MgCa2O3 (P-3m1, #164); PBEsol+D3(BJ); volume 12 Å^3/atom
Ba3SnO5 (P-43m), on the lattice of Ba3GeO5; MS2 (remark: doubtful); harmonic average of the effective mass of holes over crystal directions 1.017 mₑ
hcp Ru (P63/mmc), +1.6% biaxial strain in the (0001) plane, other dimensions held; sX-LDA; density of states N(E) averaged over approximately E_F ± 0.2 eV 0.687 states/eV per atom; average Fermi velocity 8.594 10⁵ m/s
BiSc8SbTe6 (Fmm2, #42), -1% uniaxial strain along [010]; DFT (PBEsol); density of states N(E) averaged over approximately E_F ± 0.4 eV 0.640 states/eV per atom; strain-induced change in total energy 0.338 meV atom⁻¹; σ (uniaxial, tension positive) -0.595 GPa
Rh3W (Pm-3m, #221); DFT (PBEsol); density of states N(E) averaged over approximately E_F ± 0.2 eV 0.723 states/eV per atom; average Fermi velocity 3.959 10⁵ m/s
ReWNb2S8 (Pmm2, #25); r²SCAN+rVV10; density of states N(E) averaged over approximately E_F ± 0.4 eV 0.449 states/eV per atom; G_Hill 35.56 GPa; E_VRH 88.27 GPa; ν_VRH 0.241
Ga6Ni2Co3Rh (I4/mmm, #139), -1.5% biaxial strain in the (110) plane; HSE06 hybrid DFT; calculated bandgap energy 0.0 eV
Au2NaRb3P2 (Pm, #6); r²SCANh; calculated minimum vertical band gap 1.552 eV
BiScS3 (R3c, #161), +1% biaxial strain in the (0001) plane; B3LYP; calculated minimum vertical band gap 2.933 eV
Cu2Se (Cmcm); HSE06 hybrid DFT (remark: doubtful); calculated bandgap energy 0.4 eV [lab value: Cu2Se (α, Fm-3m): band gap = 1.25 eV]
ordered Ga0.5Sc0.5N (P-3m1, #164); DFT-LDA (remark: doubtful: it includes the strain energy of another functional's geometry); E_form -1.5 eV per atom
HgCs2Se2 (C2/m, #12), -1.2% biaxial strain in the (001) plane; DFT (PBEsol); harmonic average of the effective mass of holes over crystal directions 0.737 mₑ; strain-induced change in total energy 0.956 meV atom⁻¹; average in-plane stress (σ_xx + σ_yy)/2 (tensile > 0) -0.280 GPa